HSE run on monoclinic Sc3Se2S2 in C2/m finished: near-Fermi-level density of states (DOS, window half-width ≈ 0.2 eV) = 0.229 states/eV per atom, G_VRH = 46.30 GPa, E_VRH = 112.5 GPa, Hill-averaged Poisson ratio = 0.214, longitudinal wave velocity of the polycrystalline aggregate = 5.638 km s⁻¹, polycrystalline transverse sound velocity = 3.399 km s⁻¹